PbAlI5 in P4/n / r2SCAN+rVV10 / V/N 42.0 Å³/atom